Calculated properties

| formula | space group | case | method | remark | result | measured |
|---|---|---|---|---|---|---|
| adsorbate-free Ru (0001) facet | - | Si atom (bonded to 3 Ru of the surface) of reacted SiI4 (split into Si (on Ru) and 4 × I (on Ru)), coverage 0.99 × 10¹⁴ cm⁻² | r2SCAN on r2SCAN+rVV10 geometries | other products may be lower | Si Bader charge (ground state) 0.53 e; Bader charge on core-ionised Si, counting the hole's positive charge -0.16 e; Bader electron gain ΔN of the adsorbate in response to core ionization (overestimates the transferred charge) 1.65 | - |
| a 2-atom Au cluster on bare GaN(10-10) | - | unreacted with the surface | rev-vdW-DF2 | the same calculation in r2SCAN+rVV10 missed its lab check | energy of the heaped or upright form less the flat-lying form 0.71 eV | - |
| F solute atom at the Σ9 (221) symmetric tilt grain boundary about the [1$\bar{1}$0] axis in body-centred cubic Mo | - | solute coverage of one atom per 0.89 nm² | DFT-r2SCAN | only its sign was checked against measurements | Rice-Wang ΔW$_{sep}$ per solute, most favorable free-surface site on either side of the fracture (< 0 embrittling) -2.94 eV; change in work of separation per area, solute in the most favourable surface site on either side of the fracture -0.53 J m-2 | - |
| interstitial hydrogen in amorphous gallium zinc oxide (Ga:Zn = 1:5) | - | structure 1, 150 atoms per cell | HISS | a learned potential made the glass; not checked against measurements | E$_{CBM}$ − ε(+1/-1) for the lowest-energy site at each q (hydride only at q = -1) -0.08 eV; defect level +1/-1 below E$_C$ (positive = below the CBM), with each charge state at its minimum-energy site -0.02 eV | - |
| Ta2AlC | P63/mmc | Ru migration by the vacancy mechanism, on Al's site, paired with a vacancy of Al | DFT-r2SCAN | this method missed its lab check; diffusion in real samples may be far faster | activation energy of diffusion with equilibrium vacancies, referenced to bulk Al 3.97 eV | - |
| Ga/Y co-substituted wurtzite AlN with cation-site fractions of 12.5% Ga and 12.5% Y | - | fully relaxed, single Al$_{36}$Ga$_6$Y$_6$N$_{48}$ SQS | DFT-PBEsol | the same calculation in r2SCAN+rVV10 missed its lab check | optical dielectric constant normal to the c-axis 5.18; optical dielectric constant along the c-axis 5.34 | - |
| 2×1-reconstructed clean Si(001) | - | reaction Si2H6(g) → Si2H5* + H* (dissociative adsorption; Si2H5 goes to the Ge atom and H to the Si atom) at the two atoms of one dimer (bare Si and bare Ge), 2.36 nm² simulation cell | r2SCAN+rVV10 | - | ZPE contribution to the surface reaction barrier E$_a$, referenced to the adsorbed reactant -0.03 eV; ZPE correction to the apparent activation barrier, measured from the separated reactants 0.00 eV; ZPE correction to the adsorption energy of the unreacted adsorbed state 0.03 eV; ΔZPE of reaction (separated reactants → product) 0.04 eV | - |
| atomic S adsorbed on bare α-Al$_2$O$_3$(0001) | - | coverage of 0.73 × 10¹⁴ cm⁻² | r2SCAN+rVV10 | - | surface deformation energy 0.89 eV; interaction energy between the distorted adsorbate and distorted surface -2.81 eV; non-local van der Waals contribution to the adsorption energy -0.16 eV; ΔZPVE upon adsorption 0.05 eV; ω$_{max}$ of the adsorbate (harmonic) 738 cm^-1 | - |
| splitting of adsorbed CNH$_2$ into adsorbed CNH and one hydrogen adatom on the silicon-terminated (10$\bar{1}$1) plane of hexagonal MoSi$_2$ | - | - | RPBE//rev-vdW-DF2 | not checked against measurements | reaction energy with each species adsorbed separately 0.04 eV | - |
| hydroxylated rutile SnO2(110), with 4.7 terminal OH and 4.7 bridging OH per nm², after replacing 7.0 OH per nm² by Cl | - | removal of one surface atom as SnCl4(g), in-plane supercell area: 1.29 nm2 | RPBE//r2SCAN+rVV10 | not checked against measurements; an upper bound; sensitive to the slab's thickness | energy cost of removal at the easiest site found, with any ligands abstracted from the surface 1.69 eV | - |
| the C40 NbSi2(0001) / 7 atomic planes of N-terminated rock-salt TiN(111) / C40 NbSi2(0001) junction | - | listed from the bottom up, matched at 3:7:3 surface cells, strained by up to 3.3%, each crystal's close-packed rows turned from the last one's by 17° then 17° | r2SCAN + Landauer transport | this method missed its lab check on sharp joins of pure metals; an idealized interface | Sharvin-corrected specific resistance 5.39 fΩ m²; mean electron reflection probability 65.6 %; area-normalized Landauer conductance 0.1218 ×10¹⁵ S/m² | - |
| α-SiO$_2$(0001) (quartz) with 9.7 geminal Si–OH groups per nm² | - | Cl atom (bonded to Ta; Cl-Ta 2.26 Å) of intact adsorbed TaCl5, coverage 0.70 × 10¹⁴ cm⁻² | HSE06 ΔSCF on r2SCAN+rVV10 geometries | not checked against measurements | Cl 2p3/2 binding energy shift vs. Ta-bonded Cl in gaseous TaCl$_5$ (Cl–Ta bond length 2.27 Å) -0.94 eV | - |
| monoclinic zirconium oxide | - | Zr self-interstitial ($\mathrm{Zr_{i}}$), charge +3, spin 1/2, about C1 symmetry, nucleus: O with 4 Zr at 2.04 to 2.33 Å, 4.31 Å from the atom with the most spin | DFT-HSE06 | - | smallest-magnitude principal value of the ¹⁷O hyperfine tensor 2.04 MHz; ¹⁷O HFC principal value A$_{ii}$ (second largest in magnitude) 2.63 MHz; ¹⁷O principal hyperfine coupling constant (largest in magnitude) -7.83 MHz; core-polarization contribution to the ¹⁷O isotropic hyperfine coupling constant 2.08 MHz | - |
| Ge–Tl pair (neutral atoms, isolated) | - | lowest electronic state found, head-on collision, vs. center-of-mass energy | scalar-relativistic ωB97M-V | not checked against measurements | internuclear separation at closest approach for E = 300 eV 0.932 Å; internuclear separation at closest approach for E = 1000 eV 0.688 Å; internuclear separation at closest approach for E = 3000 eV 0.506 Å | - |
| HfF$_4$ (100) surface | - | reaction Hf* + 4 F* + 2 pyridine(g) → Hf vacancy + HfF4(py)2(g) (py = pyridine) at a top Hf atom (originally bonded to 6 F), in-plane supercell area: 1.52 nm2 | r2SCAN+rVV10 | not checked against measurements | overall energy of reaction per atom etched 1.37 eV | - |
| tungsten silicide (WSi$_2$) | I4/mmm | (101)-oriented surface, outer planes as cut: Si/Si/W/Si at depths of 0.0/1.0/2.0/3.0 Å, axes: 3.2 × 3.2 × 7.9 Å | RPBE//rev-vdW-DF2 | not checked against measurements | E$_{vac}$ − E$_F$ 5.50 eV | WSi2 (I4/mmm): work function = 4.7 eV (300 K) |